Formula; Space group; System; Functional; Result
CuIrBa2; R3m, rhombohedral; -; DFT-PBEsol; lowest zone-center optical phonon frequency (negative if imaginary) 58.31 cm-1
PbZr4Ge; Imma, orthorhombic; -; DFT-r2SCAN; lowest zone-center optical phonon frequency (negative if imaginary) 56.04 cm-1
Bi3O4I; P4/mmm, tetragonal; -; BEEF-vdW; lowest zone-center optical phonon frequency (negative if imaginary) 45.52 cm-1
CdZn5S4Te2; Cm; -; PET-MAD-S 1.6 (machine-learned potential); lowest zone-center optical phonon frequency (negative if imaginary) 47.05 cm-1
ordered Ba0.25Sr0.75NiSi; I4mm, tetragonal; +1.5% biaxial strain in the (100) plane; PET-OMAD-S (machine-learned potential); lowest zone-center optical phonon frequency (negative if imaginary) 49.40 cm-1
InY3O; Pm-3m, cubic; -; DFT-PBEsol; "lowest zone-center optical phonon frequency (negative if imaginary) 114.5 cm-1; electron-phonon coupling constant λ 0.318; conduction-electron mean free path at 300 K 7.188 nm"
Ti2Te; P63/mmc; -; DFT-r2SCAN; lowest zone-center optical phonon frequency (negative if imaginary) 75.61 cm-1
Ga2Sb; P63/mmc, hexagonal; -1.2% uniaxial strain along [0001]; PET-OMAD-S (machine-learned potential); lowest zone-center optical phonon frequency (negative if imaginary) 11.88 cm-1
NaLaOS; P4/nmm, tetragonal; -; SevenNet-l3i5 (machine-learned potential); lowest zone-center optical phonon frequency (negative if imaginary) 58.97 cm-1
In3Al2NAs4; Imm2; -; SevenNet-l3i5 (machine-learned potential); lowest zone-center optical phonon frequency (negative if imaginary) 50.20 cm-1
Ta2TiSi6; C222, orthorhombic; -; PET-MAD-S 1.6 (machine-learned potential); lowest zone-center optical phonon frequency (negative if imaginary) 127.4 cm-1
SrLiAs; P4/nmm, tetragonal; -; PET-OMat-S (machine-learned potential); "lowest zone-center optical phonon frequency (negative if imaginary) 89.56 cm-1; lattice thermal conductivity (κxx + κyy + κzz)/3 at 300 K 4.542 W/m-K; κL perpendicular to c at 300 K 5.193 W/m-K; κph ∥ c at 300 K 3.241 W/m-K; mean phonon thermal conductivity κph at 300 K, excluding phonon-isotope scattering 4.661 W/m-K"
K4SeSO6; P3m1, trigonal; -2% biaxial strain in the (0001) plane; DFT-r2SCAN; "lowest zone-center optical phonon frequency (negative if imaginary) -60.21 cm-1; average high-frequency dielectric constant 2.480; static refractive index n(0) averaged over directions 1.575; Δn (ne − no) -0.041"
RbBrF2; R-3m, rhombohedral; -1.5% biaxial strain in the (0001) plane; DFT-PBEsol; "lowest zone-center optical phonon frequency (negative if imaginary) 69.24 cm-1; average high-frequency dielectric constant 2.190; static refractive index n(0) averaged over directions 1.480; Δn (ne − no) 0.202"
GaZn2Sc3; P-3m1, trigonal; -1.6% biaxial strain in the (0001) plane; DFT-HSE06; lowest zone-center optical phonon frequency (negative if imaginary) 107.1 cm-1
rubidium tellurate (Rb2TeO4); I4/mmm, tetragonal; -; DFT-HSE06; lowest zone-center optical phonon frequency (negative if imaginary) 95.77 cm-1